First-principles data

H-terminated Ge(110) (one H per top Ge) with 4.4 O per nm² adsorbed, reaction O(g) → O(surface), 1.36 nm² supercell | r2SCAN+rVV10 (remark: this method missed its lab check on metals) | ΔEr averaged over coverage from 0 to this value: -5.60 eV
F-for-OH exchanged Si(111) (2.6 per nm²) starting from one OH on every top Si, reaction OH(surface) + 1/2 F2(g) → F(surface) + 1/2 O2(g) + 1/2 H2(g), 1.15 nm² supercell | r2SCAN+rVV10 (remark: this method missed its lab check on metals) | ΔEr averaged over coverage from 0 to this value: -0.66 eV